According to PBEsol on HSE06 bands + SOC, O3-NaRhO2 (+1% (0001) biaxial strain) has an isotropically averaged electron mobility μ_e at room temperature of 42.00 cm² V⁻¹ s⁻¹, an electron mobility at room temperature averaged over directions in the strained plane of 47.64 cm² V⁻¹ s⁻¹ and an electron drift mobility at room temperature, perpendicular to the strain plane of 30.72 cm² V⁻¹ s⁻¹.
At the GLLB-SC level, rock-salt strontium monoxide (space group Fm-3m) (remark: doubtful) shows a hole effective mass m_h* harmonically averaged over directions of 1.230 mₑ.